Simulation summary

YZnGeN3 [Cc], In substituting for Ge, 1 in 6; r2SCAN-L; total magnetization of the cell: 1 μ_B; maximum local spin moment: 0.273 μ_B
MgZn2SSe2 [Cm, #8], As_Se (site 3 of 4), 1/8 substitution; DFT (LDA) (remark: doubtful: the moment doesn't fit the electron count, so bands are partly filled on this k-mesh); total magnetization of the cell: 0.555 μ_B; maximum local spin moment: 0.230 μ_B
ZnTe [P6422, #181], W_Zn, 1/12 substitution; DFT-PBEsol (remark: doubtful: the moment doesn't fit the electron count, so bands are partly filled on this k-mesh); total magnetization of the cell: 3.111 μ_B; maximum local spin moment: 1.950 μ_B
CsCeS2 [R-3m, #166], As_S, 1/14 substitution; DFT-PBEsol; total magnetization of the cell: 5.999 μ_B; maximum local spin moment: 0.855 μ_B
CaAl2O4 [P21/m, #11], Be_Al (site 2 of 2), 1/8 substitution; DFT-r2SCAN (remark: doubtful); total magnetization of the cell: 0.386 μ_B; maximum local spin moment: 0.176 μ_B
Rb2NiBr4Cl2 [I4/mmm, #139], Co_Ni, 1/4 substitution; r2SCAN+rVV10; total magnetization of the cell: 1.053 μ_B; maximum local spin moment: 1.099 μ_B
alpha-CuGaO2, Ru_Ga, Ru doping level: 14.3%; mBJ; total magnetization of the cell: 1 μ_B; maximum local spin moment: 0.829 μ_B
CuCd2GaS4 [Cm], neutral Cd-on-Ga antisite, 32-atom cell; r2SCAN+D4 (remark: doubtful); total magnetization of the cell: 0.187 μ_B; maximum local spin moment: 0.094 μ_B
In2Ga4P5As [P3m1, #156], Pb_Ga (site 2 of 4), Pb doping level: 25%; DFT (LDA) (remark: doubtful); total magnetization of the cell: 0.413 μ_B; maximum local spin moment: 0.153 μ_B
Sn2Ge3SiN8 [Imm2], Bi substituting for Ge (4-fold site), 1 in 6; optB88-vdW (remark: doubtful); total magnetization of the cell: 0.233 μ_B; maximum local spin moment: 0.056 μ_B
SnSi5C6 [Pmm2], neutral C vacancy (site 1 of 4), 72-atom cell; DFT-HSE06 (remark: doubtful); total magnetization of the cell: 0.000 μ_B
CuIn3As2Te2 [P-4m2, #115], Mn_Cu, 1/4 substitution; HSE06+SOC; total magnetization of the cell: 5.984 μ_B; maximum local spin moment: 4.416 μ_B; highest atom-resolved orbital moment m_L in absolute value: 0.018 μ_B
C [R-3m, #166], P_C (site 1 of 2), 1/64 substitution; DFT (LDA) (remark: doubtful: the moment doesn't fit the electron count, so bands are partly filled on this k-mesh); total magnetization of the cell: 0.555 μ_B; maximum local spin moment: 0.055 μ_B
Mg2PbMnO6 [R3, #146], v_O[0] (site 2 of 2), periodic cell with 40 atoms; LDA+U; total magnetization of the cell: 12 μ_B; maximum local spin moment: 2.968 μ_B
MoGe5N8 [Pmna, #53], well-separated dopants; DFT (LDA) (remark: doubtful: the moment doesn't fit the electron count, so bands are partly filled on this k-mesh); total magnetization of the cell: 1.438 μ_B; maximum local spin moment: 0.550 μ_B
SrCaSiO4 [P21/m, #11], Al_Si, 1/4 substitution; DFT-PBEsol; total magnetization of the cell: 1 μ_B; maximum local spin moment: 0.435 μ_B
Mg3MnO4 [Cmmm], neutral Mn vacancy, 32-atom cell; DFT-r2SCAN; total magnetization of the cell: 5 μ_B; maximum local spin moment: 4.320 μ_B
Sr2SnO4 [P42/ncm, #138], Re_Sr, 1/8 substitution; DFT (LDA) (remark: doubtful: the moment doesn't fit the electron count, so bands are partly filled on this k-mesh); total magnetization of the cell: 2.883 μ_B; maximum local spin moment: 1.391 μ_B
In3Ga4AsSb6 [Cm, #8], v_Ga[0] (site 3 of 4), periodic cell with 42 atoms; DFT-HSE06 (remark: doubtful); total magnetization of the cell: 0.500 μ_B; maximum local spin moment: 0.036 μ_B
InAl5As6 [C2], neutral In vacancy, 48-atom cell; r2SCAN+D3(BJ); total magnetization of the cell: 3 μ_B; maximum local spin moment: 0.326 μ_B
Sn5S8Se2 [P-3m1, #164], Cl_S (site 3 of 4), 1/24 substitution; rVV10 (remark: doubtful); total magnetization of the cell: 0.235 μ_B; maximum local spin moment: 0.023 μ_B
Pb4SSe3 [Imm2, #44], Pb_Se[0] (site 2 of 2), periodic cell with 32 atoms; DFT-HSE06 (remark: doubtful); total magnetization of the cell: 0.250 μ_B; maximum local spin moment: 0.060 μ_B
SnSSe, Bi substituting for S in a sheet, 1 in 12; DFT-PBEsol; total magnetization of the cell: 1 μ_B; maximum local spin moment: 0.217 μ_B
Rb2Mn3S4 [C2/m], neutral Rb interstitial, 36-atom cell; mBEEF (remark: not the ground state); total magnetization of the cell: 59 μ_B; maximum local spin moment: 4.388 μ_B